DFT results

Task: estimate the B2GP-PLYP-D3(BJ)//ωB97X-D3(BJ) result for the gas-phase ion-pair formation e⁻ + Si(OMe)2(OtBu) → Si(OMe)(OtBu)⁺ + OCH3⁻ + e⁻ (remark: not checked against measurements).
Answer: thermochemical threshold at 0 K 9.47 eV

Task: estimate the DFT (PBEsol) result for iron on the tantalum site in θ-TaN (remark: not checked against measurements).
Answer: lowest principal value of the force dipole tensor (positive when it dilates the crystal) -12.7 eV, intermediate principal elastic dipole component (sign convention: positive = expansive) -4.9 eV and highest principal component of the elastic dipole tensor, P_max (positive for expansion of the host) -4.9 eV

Task: estimate the LAK with a full core hole on r2SCAN geometries result for an O atom (neighbours Ga at 1.81 Å (which has 4 O), Zn at 1.96 Å (4 O), In at 2.00 Å (4 O); 2.56 Å from the defect) at an O vacancy (charge +2; the missing O was bonded to 2 In and 1 Zn; nearest metals In at 2.0 Å, In at 2.1 Å, Zn at 2.8 Å, Zn at 3.5 Å and Ga at 3.6 Å) in amorphous InGaZnO4 (remark: such values missed their lab check; a learned potential made the glass; includes a lasting rearrangement of the glass).
Answer: O K-edge onset energy relative to that of the same atom in the defect-free cell -0.96 eV and ΔE_centroid (O K-edge XAS, relative to the same atom without the defect) -0.09 eV

Task: estimate the HSE06 hybrid DFT result for nitrogen on the aluminum site in wurtzite AlN (space group No. 186) (charge -1, spin 1/2, about Cs symmetry, nucleus: N with 2 N at 1.45 Å, part of the defect and with the most spin).
Answer: a_iso(¹⁴N) 54.8 MHz, axial part b of the ¹⁴N hyperfine interaction (A∥ = a_iso + 2b) 37.5 MHz, ¹⁴N quadrupole coupling constant e²qQ/h 4.58 MHz, η_EFG 0.55, spin density integrated over the atom's Voronoi cell 0.640 electrons and l = 0 projected spin population in the atom's PAW sphere 0.027 electrons

Q: What does r2SCAN on r2SCAN+rVV10 geometries give for a Hf atom (in HfI3; bonded to 3 I, and to 2 O and 2 Ir of the surface) of reacted HfI4 (split into HfI3 (on Ir and O) and I (on Ir)) on Ir(111) slab with a p(2×2) array of O adatoms in threefold fcc positions (¼ monolayer) (coverage 0.98 per nm²) (remark: other products may be lower)?
A: The ground-state QTAIM charge of Hf is 2.18 e, the q_Bader(Hf) with the core hole (hole charge included) is 2.02 e and the Bader electron gain ΔN of the adsorbate in response to core ionization (overestimates the transferred charge) is 0.98.

Q: What does r2SCAN+rVV10 give for AlCl3 adsorbed on α-quartz SiO2(0001) with 9.7 F per nm² (coverage 0.70 per nm², intact)?
A: The adsorbate net charge from Bader analysis is 0.05 e and the change in vacuum level on adsorption is 0.57 eV.

Task: estimate the transition-state theory on rev-vdW-DF2//r2SCAN+rVV10 result for the reaction PH3(g) → PH2* + H* (dissociative adsorption; PH2 goes to the Si atom and H to the Ge atom) at neighbouring atoms of two dimers in one row (bare Si and bare Ge) on clean Si(001)-2×1 (2.36 nm² cell) (remark: r2SCAN+rVV10 missed its lab check on barriers; a state with two lone dangling bonds may have a lower, spin-polarized form).
Answer: log₁₀ of the rate of crossing the barrier from the gas, per free site, in s⁻¹, at p = 1 Torr and T = 800 °C 4.5, log₁₀ of the rate of crossing the barrier from the gas, per free site, in s⁻¹, at p = 1 Torr and T = 1000 °C 4.2, log10(k/s⁻¹) from the adsorbed state at 400 °C 8.7, log10(k/s⁻¹) from the adsorbed state at 600 °C 9.6, log10(k/s⁻¹) from the adsorbed state at 800 °C 10.1 and log10(k/s⁻¹) from the adsorbed state at 1000 °C 10.5

Q: What does optB88-vdW//rev-vdW-DF2 give for the dissociation of adsorbed Al(CH₃)BrCl into adsorbed Al(CH₃)Br and Cl on the Al/Sc-terminated Al₃Sc(111) surface (remark: this method puts whole depositions too far uphill)?
A: The ΔE of reaction with adsorbates at infinite separation is -0.10 eV.

Q: What does DFT (PBEsol) give for the band of the Si-H stretch of SiH bonded to three Si (4 modes per cell) at the reacting site after the step Si-H* + MoO2Cl2 → Si-MoO2Cl* + HCl on Si(110) with a full monolayer of H in on-top sites (1.3 nm² cell) (remark: the product may have lower forms)?
A: The average length of the bonds undergoing the stretching vibration is 1.506 angstrom.

Task: estimate the PBE0-D3(BJ)//ωB97X-D3(BJ) result for the gas-phase dissociative electron attachment e⁻ + In(C5Me5)Me → In(C5Me5)⁻ + CH3 (remark: not checked against measurements).
Answer: thermochemical threshold at 0 K 0.46 eV

Q: What does LAK give for Mo (space group No. 229) (r2SCAN structure)?
A: The ρ₀λ figure of merit in the constant-mean-free-path approximation is 6.47 ×10⁻¹⁶ Ω m².

Task: estimate the LAK + Boltzmann transport with a constant relaxation time result for padmaite (BiPdSe) (r2SCAN structure) (remark: the same calculation in r2SCAN missed its lab check on Hall coefficients for a constant mean free path; the mean Hall coefficient's sign depends on the scattering that is assumed).
Answer: ordinary RH at 295 K (low-field limit, negative if electron-like) -7.86 ×10⁻¹⁰ m³/C

Q: What does DFT-LDA give for the polar o-phase of ZrO₂ (Pca2_1) with Ge substituting 6.25% of the cations and 1.56% of the O sites left vacant without charge compensation (stress-free, one quasi-random Zr30Ge2O63 cell, single domain, axis 1 the long one and 3 along the polarization as counted from fluorite) (remark: not checked against measurements)?
A: The stiffness coefficient C11 is 360 GPa, the stiffness coefficient C22 is 363 GPa, the stiffness coefficient C33 is 358 GPa, the stiffness coefficient C23 is 126 GPa, the stiffness coefficient C13 is 117 GPa and the stiffness coefficient C12 is 144 GPa.

Q: What does r2SCAN+rVV10 give for H2O adsorbed on a full inhibitor layer of aniline (bound by aniline → C6H6N* + ½ H2; 2.0 per nm²) on clean W(110) (1.48 nm² cell) (remark: includes a rearrangement of the surface)?
A: The change in the cell's dipole moment on adsorption (positive if its positive end points outward) is -0.05 e Å, the work function change upon adsorption is 0.07 eV, the ΔZPE for adsorption is 0.08 eV and the harmonic adsorption entropy at 250 °C and 1 bar is -142 J/(mol K).

Task: estimate the HSE06 on r2SCAN geometries result for an O atom (bonded to 2 In, 1 Ga and 1 Zn; 3.98 Å from the defect) at interstitial H (charge -1; as a hydroxyl; nearest metals In at 2.5 Å, Zn at 2.6 Å, Ga at 2.6 Å, In at 2.6 Å and In at 3.0 Å) in amorphous In-Ga-Zn oxide (In:Ga:Zn = 2:1:1) (remark: such values missed their lab check; a learned potential made the glass; it may ionize in a larger cell; metals trap two of the electrons, and in HSE06 such forms are almost never as stable as charge +1; includes a lasting rearrangement of the glass; the sign means little, as η is near 1).
Answer: nuclear quadrupole coupling constant C_Q of ¹⁷O -1.89 MHz

Q: What does r2SCAN with HSE06 band edges give for sulfur on the nitrogen site in sinoite (Si₂ON₂) (remark: this method missed its lab check)?
A: The upper limit of the stable charge-state range is 1 e and the lowest charge state that is stable is -3 e.

Q: What does HSE06 hybrid DFT give for the •Si≡N3 defect near the interface of Si₃N₄ on polar-face Al₀.₂₅Ga₀.₇₅N (5.1 Å into the amorphous Si3N4 from interface 2, the N face, (000-1), of Al0.25Ga0.75N against Si3N4, Fermi level at the VBM of Al0.25Ga0.75N, against H2 molecules) (remark: one site in one model; not checked against measurements)?
A: The formation energy relative to the H-passivated site (q = +1) is -0.11 eV, the formation energy relative to the H-passivated site (q = 0) is 1.73 eV and the formation energy relative to the H-passivated site (q = -1) is 4.90 eV.

Q: What does harmonic transition-state theory on RPBE//rev-vdW-DF2 give for splitting of CCHC(O)CHC* into co-products CCHCO* and CHC* on the (0001) face of ruthenium?
A: The log10(k1/s⁻¹), forward step, T = 200 °C is 1.7, the log10(k1/s⁻¹), forward step, T = 300 °C is 3.8, the log10(k1/s⁻¹), forward step, T = 400 °C is 5.2 and the 300 °C reverse rate constant per site at unit coverages, log10(k/s⁻¹) is 3.6.

Task: estimate the r2SCAN+rVV10 result for single Li atom on free-standing ML 1T-PtS₂ with a top-bottom S vacancy pair at the shortest possible separation (where it lands).
Answer: QB(Li) 0.91 e, atomic moment of lithium by Hirshfeld analysis 0.00 Bohr magnetons, net spin magnetization 1 Bohr magnetons, r_min(Li–S) 2.55 angstrom and r_min(Li–Pt) 2.68 angstrom

Task: estimate the r2SCAN meta-GGA result for (0001) cleavage of Si₃N₄ (space group No. 176) (β-Si3N4-type structure, cut between atomic planes 1.45 Å apart, with Si and N outermost on both sides).
Answer: unrelaxed separation energy at an opening displacement of 0.15 Å 0.319 J m-2, unrelaxed separation energy at an opening displacement of 0.3 Å 1.049 J m-2, unrelaxed separation energy at an opening displacement of 0.45 Å 1.950 J m-2, unrelaxed separation energy at an opening displacement of 0.6 Å 2.878 J m-2, unrelaxed separation energy at an opening displacement of 0.8 Å 4.019 J m-2 and unrelaxed separation energy at an opening displacement of 1.05 Å 5.186 J m-2

Q: What does harmonic transition-state theory on optB88-vdW//rev-vdW-DF2 give for CH₂CH* → CH₂* + CH* on Si-terminated CoSi₂(111) (remark: the same calculation in rev-vdW-DF2 missed its lab check on barriers)?
A: The log10(k1/s⁻¹), forward step, T = 200 °C is -3.6, the log10(k1/s⁻¹), forward step, T = 300 °C is -0.7, the log10(k1/s⁻¹), forward step, T = 400 °C is 1.4 and the 300 °C reverse rate constant per site at unit coverages, log10(k/s⁻¹) is 7.1.

Task: estimate the r2SCAN+rVV10 result for a shorted capacitor of wurtzite Al0.67Sc0.33N (0001) between Al(111) electrodes (8 cation planes thick, ordered alloy with zigzag chains of the rarer cation, fcc Al strained to fit the film, abrupt single-domain model, with 1 N added for each outermost cation at its top interface, polarized toward the top interface) (remark: the same calculation in HSE06 missed its lab check; an electrode reconstructed; a band edge is near the Fermi level in r2SCAN+rVV10, so carriers may spill into the film).
Answer: electron injection barrier at the electrode from which the polarization points away 0.71 eV, n-type Schottky barrier with polarisation pointing towards the interface 0.04 eV, Φp (P pointing away from the interface) 2.45 eV and depth of the valence-band maximum below the electrode Fermi level (P toward the interface) 3.13 eV

Task: estimate the LAK on r2SCAN geometries result for an O atom (bonded to 3 In and 1 Zn at 1.96 to 2.41 Å) in amorphous In-Ga-Zn oxide (In:Ga:Zn = 4:2:3) (defect-free, quenched sample 6) (remark: such values missed their lab check; a learned potential made the glass).
Answer: nuclear quadrupole coupling constant C_Q of ¹⁷O 2.44 MHz

Q: What does r2SCAN meta-GGA give for wurtzite Al₀.₆₇Sc₀.₃₃N with 12.5% In on the cation sublattice (stress-free, one quasi-random Al26Sc16In6N48 cell, single domain) (remark: not checked against measurements)?
A: The stiffness coefficient C11 is 289 GPa, the stiffness coefficient C12 is 142 GPa, the stiffness coefficient C13 is 125 GPa, the stiffness coefficient C33 is 211 GPa and the stiffness coefficient C44 is 91 GPa.